{"formula": "Ti3Ni3Al2", "sg": "Pm", "xc": "DFT (LDA)", "electronic DOS in a window of about ±0.4 eV centered on the Fermi energy [states/eV per atom]": 0.922}
{"formula": "Na5Cd2As3", "sg": "I4/mmm", "xc": "rSCAN", "electronic DOS in a window of about ±0.4 eV centered on the Fermi energy [states/eV per atom]": 0.048}
{"formula": "K2Ag8Te3Se3", "sg": "Pmm2", "case": "La incorporated on the K sublattice (19-fold site), 1 in 4", "xc": "r2SCAN+D3(BJ)-ATM+SOC", "electronic DOS in a window of about ±0.4 eV centered on the Fermi energy [states/eV per atom]": 0.214}
{"formula": "NiAsSe", "sg": "P213", "xc": "PBE+SOC", "electronic DOS in a window of about ±0.4 eV centered on the Fermi energy [states/eV per atom]": 0.503}
{"formula": "1T-VS2", "sg": "P-3m1", "case": "Te incorporated on the S sublattice, 1 in 18", "xc": "vdW-DF-cx", "electronic DOS in a window of about ±0.4 eV centered on the Fermi energy [states/eV per atom]": 0.640}
{"formula": "In2PSb", "sg": "R3m", "xc": "PBE+D3(BJ)", "electronic DOS in a window of about ±0.4 eV centered on the Fermi energy [states/eV per atom]": 0.078}
{"formula": "Pd6BiSb3Se4", "sg": "Cm", "xc": "RPBE", "electronic DOS in a window of about ±0.4 eV centered on the Fermi energy [states/eV per atom]": 0.357, "energy of mixing ΔE_mix (reference states: Pd3Bi2Se2 and Pd3Sb2Se2, both in space group C2/m) [meV atom⁻¹]": -7.191}
{"formula": "collapsed tetragonal CaFe2As2", "sg": "I4/mmm", "xc": "DFT (PBE)", "electronic DOS in a window of about ±0.4 eV centered on the Fermi energy [states/eV per atom]": 0.621}
{"formula": "ZrTiNbN3", "sg": "Imm2", "xc": "DFT (PBEsol)", "electronic DOS in a window of about ±0.4 eV centered on the Fermi energy [states/eV per atom]": 0.406}
{"formula": "Pt3ZnS5O", "sg": "Amm2", "xc": "WC", "electronic DOS in a window of about ±0.4 eV centered on the Fermi energy [states/eV per atom]": 0.251}
{"formula": "Li7ZnSi4", "sg": "R-3m", "case": "far pair", "xc": "DFT (LDA)", "electronic DOS in a window of about ±0.4 eV centered on the Fermi energy [states/eV per atom]": 0.205}
{"formula": "rock-salt ZrN", "case": "Nb incorporated on the Zr sublattice, 25% Nb", "xc": "RPBE", "electronic DOS in a window of about ±0.4 eV centered on the Fermi energy [states/eV per atom]": 0.417}
{"formula": "TaNbN2", "sg": "P-3m1", "case": "neutral Ta monovacancy, 32-atom cell", "xc": "DFT (PBE)", "electronic DOS in a window of about ±0.4 eV centered on the Fermi energy [states/eV per atom]": 0.241}
{"formula": "L12 YIn3", "case": "neutral Y monovacancy, 32-atom cell", "xc": "DFT (r2SCAN)", "electronic DOS in a window of about ±0.4 eV centered on the Fermi energy [states/eV per atom]": 0.435}
{"formula": "Zr2Ti2C3N", "sg": "R3m", "xc": "DFT (PBEsol)", "electronic DOS in a window of about ±0.4 eV centered on the Fermi energy [states/eV per atom]": 0.210}
{"formula": "AuCu2Sn3", "sg": "P-1", "case": "neutral N interstitial, 24-atom cell", "xc": "DFT (PBEsol)", "electronic DOS in a window of about ±0.4 eV centered on the Fermi energy [states/eV per atom]": 0.351}
{"formula": "TiReGe", "sg": "P31m", "xc": "DFT (PBE)", "electronic DOS in a window of about ±0.4 eV centered on the Fermi energy [states/eV per atom]": 0.307}
{"formula": "Ag4BC3", "sg": "P-6m2", "xc": "DFT (r2SCAN)", "electronic DOS in a window of about ±0.4 eV centered on the Fermi energy [states/eV per atom]": 0.251}
{"formula": "MgCdZnCuO4", "sg": "Pm", "xc": "DFT (PBE)", "electronic DOS in a window of about ±0.4 eV centered on the Fermi energy [states/eV per atom]": 0.343, "electron spin polarization in an energy window around EF [%]": -62.73, "largest local magnetic moment (spin contribution) [μB]": 0.573}
{"formula": "MgCu3S2Se2", "sg": "P3m1", "xc": "DFT (r2SCAN)", "electronic DOS in a window of about ±0.4 eV centered on the Fermi energy [states/eV per atom]": 0.600}
{"formula": "MoSiC2", "sg": "P3m1", "xc": "DFT (LDA)", "electronic DOS in a window of about ±0.4 eV centered on the Fermi energy [states/eV per atom]": 0.400}
{"formula": "W3MoSi8", "sg": "P2/m", "xc": "AM05", "electronic DOS in a window of about ±0.4 eV centered on the Fermi energy [states/eV per atom]": 0.120}
{"formula": "TiTaNb2N4", "sg": "P3m1", "case": "neutral Ti monovacancy, under +1.5% of biaxial strain in the (0001) plane, 32-atom cell", "xc": "DFT (PBE)", "remark": "doubtful: the average over energy may be far from the value at the Fermi level itself, and can even change the other way", "electronic DOS in a window of about ±0.4 eV centered on the Fermi energy [states/eV per atom]": 0.279}
{"formula": "NbNiSi", "sg": "F-43m", "case": "neutral Nb-on-Ni antisite, 24-atom cell", "xc": "r2SCAN+rVV10", "remark": "doubtful", "electronic DOS in a window of about ±0.4 eV centered on the Fermi energy [states/eV per atom]": 0.485}